Simulation summary

Within r2SCAN+rVV10, the band of the bend of OH bonded to Hf and Zr (mixed with the bend of OH bonded to Hf and two Zr; the highest in wavenumber of 3 such; one mode per cell) at the reacting site after the step O-HfCl3* + H2O → O-HfCl2(OH)* + HCl (earlier: HfCl4 binds at O-H and loses Cl as HCl) on hydroxylated monoclinic ZrO2(-111), with 4.5 bridging OH per nm² (1.3 nm² cell) (remark: the product may have lower forms) is found to have a proportion of the band due to the named motion of 55 %.
the CH3I adsorbate on Pt(111) was studied in RPBE//rev-vdW-DF2 (remark: the same calculation in rev-vdW-DF2 missed its lab check on binding energies), where its harmonic-oscillator adsorption free energy at 10 Pa, 200 °C equals 0.89 eV, its harmonic-oscillator adsorption free energy at 10 Pa, 300 °C equals 1.11 eV and its harmonic-oscillator adsorption free energy at 10 Pa, 400 °C equals 1.33 eV.
The band of the bend of OH bonded to two Hf (the 4th highest in wavenumber of 7 such; one mode per cell) at the reacting site before the step O-H* + O-Hf(OH)3* → (O)2Hf(OH)2* + H2O (earlier: HfCl4 binds at O-H and loses Cl as HCl, then H2O replaces the grafted group's Cl with OH, releasing HCl (three times)) on hydroxylated m-HfO2(-111) surface (OH coverage: 2.3 nm⁻² terminal, 2.3 nm⁻² bridging) (1.3 nm² supercell) was studied in rev-vdW-DF2 (remark: not checked against measurements), where its integrated IR absorption intensity per cell, polarised along the surface normal equals 58 km/mol.
Within PBEsol on HSE06 geometries, a pair made of lithium substituting for gallium and oxygen substituting for nitrogen in wurtzite gallium(III) nitride (space group No. 186) (charge +1, spin 1, about C1 symmetry, nucleus: Ga with 4 N at 1.93 to 1.95 Å, 1.95 Å from the atom with the most spin, the 3rd highest in isotropic coupling's size of 3 such) is found to have a nuclear quadrupole coupling constant (NQCC) of gallium-69 of 8.79 MHz and an atomic spin population (Voronoi partitioning) of 0.001 electrons.
A surface W atom (bonded to 10 W, and to C of the adsorbate; level with the adsorbate-free surface's top heavy atom; one of 3 alike) beside reacted CF2 (split into CF (on W) and F (on W)) on bare W(110) (coverage 0.88 per nm²) was studied in RPBE ΔSCF on r2SCAN+rVV10 geometries (remark: its lab check passed, but had no case like this; other products may be lower), where its binding energy of the W 4f7/2 photoemission line (zero at the Fermi level, calibrated using one measured line) equals 31.18 eV and its W 4f7/2 binding energy shift relative to the substrate peak equals -0.21 eV.
Within binary-encounter-Bethe (BEB) theory on G0W0 levels//ωB97X-D3(BJ), gaseous P(SMe)3 (name: tris(methanethiolato)phosphine) (remark: this method missed its lab check) is found to have a maximum total electron-impact ionization cross section of 26.0 Å².
An In atom (bonded to 6 O; 3.49 Å from the defect) at an O vacancy with one H 3.3 Å away (charge -1; as H on metal; the missing O was bonded to 3 In and 1 Zn; the metals nearest to the vacant site are In at 1.8 Å, In at 1.9 Å, In at 2.0 Å, In at 3.4 Å and In at 3.5 Å) in a-InZnO (In:Zn = 2:1) was studied in HSE06 on r2SCAN geometries (remark: such values missed their lab check, which had only other elements; a learned potential made the glass; metals trap two of the electrons, and in HSE06 such forms are almost never as stable as charge +1), where its ¹¹⁵In quadrupole coupling C_Q (eQV_zz/h) equals 177 MHz.
ZrCl4 adsorbed on GaAs(110), with one OH on each top Ga and one H on each top As (coverage 0.74 per nm², reacted: split into ZrCl3 (on O) and Cl (on Ga), 1 Zr-Cl bond opened) was studied in HSE06-D3//r2SCAN+rVV10 (remark: not checked against measurements; the surface is metastable, as it has a lower form; other products may be lower), where its reactive chemisorption energy, gas-phase reference (negative = exothermic) equals -2.25 eV.
AlH2 adsorbed on Al/Cu-terminated η2-CuAl(001) (axes b < c < a) was studied in rev-vdW-DF2 (remark: this method missed its lab check), where its formation energy with respect to solid Al and gas-phase H2 equals -0.49 eV.
Within ωB97X-D3(BJ), the product complex of the gas-phase ligand exchange Ti(CH3CH(CH3)O)4 + Al(CH3)3 → Ti(CH3CH(CH3)O)3(CH3) + Al(CH3CH(CH3)O)(CH3)2 (singlet) is found to have an Al-O bond distance (bond that forms during the reaction) of 1.82 Å and a Mayer bond order of the Al–O bond formed in the reaction of 0.61.
Within PBEsol on HSE06 geometries, a pair made of yttrium substituting for hafnium and the hydrogen interstitial in hafnon (hafnium orthosilicate) (charge +1, spin 1/2, about C1 symmetry, nucleus: O with 1 Si at 1.60 Å, 1 Hf at 2.17 Å and 1 Y at 2.33 Å, 2.55 Å from the atom with the most spin) is found to have an a_iso(¹⁷O) of -0.99 MHz, an electron–nuclear dipolar coupling constant T for ¹⁷O (A∥ = A_iso + 2T) of -7.24 MHz, an e²qQ/h for ¹⁷O of -2.91 MHz and an atomic spin population (Voronoi partitioning) of 0.045 electrons.
Within HISS, a pair made of a carbon vacancy and the hydrogen interstitial in 4H-silicon carbide (h configuration on the C sublattice, M(q = +2) = 1 μ_B, M(q = +1) = 0 μ_B, with the q = +1 state metastable) (remark: one charge is never the lowest (negative U); such values missed their lab check) is found to have a vertical emission energy for radiative electron capture at charge state +2 of 1.82 eV, a vertical excitation energy from the defect level to the CBM, initial charge state +1 of 3.32 eV, a vertical PL energy, valence band hole captured by the defect at q = +1 of 0.36 eV and a vertical photoionization energy for hole emission from charge state +2 of 1.86 eV.